1. Fe incorporated on Ga or In sites at the In0.25Ga0.75As/GaAs(001) heterojunction interface, 2D concentration of 1.56×10¹⁴ atoms per cm²: r2SCAN relative energy (Ga site in bulk-like GaAs vs. main interface site) 0.12 eV, E(Ga site, 7th GaAs atomic layer) − E(main interface site) 0.12 eV, E(Ga site, GaAs atomic layer 3) − E(main interface site) 0.12 eV, total energy with the impurity replacing Ga in the first atomic layer of GaAs minus that with it at the main interface site 0.08 eV, ΔE (substituting for In in In0.25Ga0.75As atomic layer 2, relative to the main interface site) 0.15 eV, ΔE (substituting for Ga in In0.25Ga0.75As atomic layer 2, relative to the main interface site) 0.00 eV
2. ZrO2(001) (P42/nmc) on GeAsSe(001) (Pnna): r²SCAN+rVV10 with HSE06 band edges valence-band offset (ZrO2 minus GeAsSe) -2.02 eV, conduction-band offset (ZrO2 minus GeAsSe) 1.40 eV
3. TaS2(0001) (P63/mmc)/ZnSb(001) (Pbca) stack: r²SCAN+rVV10 (remark: this method failed a lab check: work of separation) work of separation (WoS) 0.49 J/m²
4. In0.1875Al0.8125Sb/InAs on In0.1875Al0.8125Sb(001): HSE06 with spin–orbit coupling conduction-band offset (InAs minus In0.1875Al0.8125Sb) -1.542 eV, valence-band offset (In0.1875Al0.8125Sb minus InAs) 0.121 eV, calculated Eg(In0.1875Al0.8125Sb) 1.482 eV, calculated Eg(InAs) 0.061 eV